[rev-vdW-DF2 with spin-orbit coupling] a bilayer of GaSe-type GaInS2 (S-In-Ga-S from the bottom) on GaSe in AbbA BccB stacking, sites lettered from the bottom, anions in capitals, strained to a common lattice (remark: not checked against measurements): calculated band gap = 1.03 eV
[HSE06 on r²SCAN+rVV10 geometries] Ruddlesden-Popper phase Ca4Zr3O10, (001) film at +2% biaxial strain, space group Pc (remark: not checked against measurements; the Ruddlesden-Popper cell can't hold tilts that may lower it): calculated band gap = 5.49 eV
[HSE06 on r²SCAN+rVV10 geometries] polar Pca2₁ phase of Hf0.5Zr0.5O2 with 6.25 cat.% Y and H on 3.12% of anion sites, stress-free, one quasi-random Hf15Zr15Y2O62H2 cell, lowest unconstrained path found for polarization reversal in 32 formula units: calculated band gap (at the transition state) = 5.54 eV
[HSE06] 3.12 cat.% Sr-doped tetragonal ZrO2 (P42/nmc) with 1.56% compensating plus 3.12% uncompensated vacancies on the O sites, stress-free, one quasi-random Zr31SrO61 cell (remark: not checked against measurements; the tetragonal cell is distorted, and is tetragonal only on average): calculated band gap (counting any defect levels) = 1.96 eV
[HSE06 on r²SCAN+rVV10 geometries] wurtzite AlN with Ga on 12.5% of the cation sites and Lu on 12.5% of the cation sites, stress-free, one quasi-random Al36Ga6Lu6N48 cell (remark: this method missed its lab check): calculated band gap (counting any defect levels) = 4.69 eV
[HSE06 on r²SCAN+rVV10 geometries] P21/c Hf0.5Zr0.5O2 with 12.5% of the cations replaced by Sc and 6.25% by Mo, stress-free, one quasi-random Hf13Zr13Sc4Mo2O64 cell (remark: not checked against measurements): calculated band gap (counting any defect levels) = 2.96 eV
[HSE06 on r²SCAN+rVV10 geometries] wurtzite Al0.67Sc0.33N with Y on 16.7% of the cation sites, (0001) film at +1% biaxial strain, one quasi-random Al24Sc16Y8N48 cell, lowest unconstrained path found for polarization reversal in 48 formula units: calculated band gap (at the transition state) = 3.17 eV
[HSE06 on r²SCAN+rVV10 geometries] tetragonal Hf0.25Zr0.75O2:Ge (P42/nmc, Ge at 3.12% of cations), stress-free, one quasi-random Zr24Hf7GeO64 cell (remark: not checked against measurements): calculated band gap (counting any defect levels) = 5.82 eV
[HSE06 on r²SCAN+rVV10 geometries] cation-codoped polar orthorhombic Hf0.5Zr0.5O2 containing Ca (3.12% of cation sites) and Ta (6.25% of cation sites), stress-free, one quasi-random Zr15Hf14Ta2CaO64 cell, uniform polarization reversal through the tetragonal structure: calculated band gap (at the transition state) = 5.56 eV
[PBEsol] one-layer CuLaP2Se6 sheet adopting the CuInP2S6 structure, relaxed from a polar start, dipole pointing up (remark: not checked against measurements; another form is lower than the polar one): calculated band gap = 1.48 eV
[HSE06 on r²SCAN+rVV10 geometries] polar orthorhombic (Pca21) ZrO2 with Ba on 3.12% of the cation sites and Ta on 6.25% of the cation sites, stress-free, one quasi-random Zr29Ta2BaO64 cell, lowest unconstrained path found for polarization reversal in 32 formula units: calculated band gap (at the transition state) = 5.42 eV
[r²SCAN] α-In2Se3-type monolayer of AlGaSe3 (Se-Al-Se-Ga-Se from the bottom), relaxed from a polar start, fourfold metal below and sixfold above (remark: not checked against measurements; another form is lower than the polar one): calculated band gap = 1.46 eV
[HSE06 on r²SCAN+rVV10 geometries] non-centrosymmetric orthorhombic Pca21 ZrO2 with Se on 1.56% of the anion positions, stress-free, Zr32O63Se cell, uniform polarization reversal through the tetragonal structure (remark: the tetragonal structure is distorted): calculated band gap (at the transition state) = 4.43 eV
[r²SCAN+rVV10] Be/Ge co-doped zinc-blende GaN (16.7% Be and 16.7% Ge, as fractions of cation sites), stress-free, one quasi-random Ga32Be8Ge8N48 cell (remark: the same calculation in HSE06 missed its lab check): calculated band gap (counting any defect levels) = 2.45 eV
[r²SCAN+rVV10] Ho-substituted polar orthorhombic ZrO2 with Ho on 12.5% of cation sites and 3.12% of the O sites vacant to compensate it, stress-free, one quasi-random Zr28Ho4O62 cell (remark: not checked against measurements; a more distorted form of the stress-free polar phase is lower; 4f levels left out): calculated band gap (counting any defect levels) = 3.86 eV
[HSE06 on r²SCAN+rVV10 geometries] Y-substituted polar orthorhombic HfO2 with Y on 6.25% of cation sites and 1.56% of the O sites vacant to compensate it, clamped to the polar phase's (111) plane at 0% biaxial strain, in its own lowest orientation, one quasi-random Hf30Y2O63 cell (remark: not checked against measurements): calculated band gap (counting any defect levels) = 4.94 eV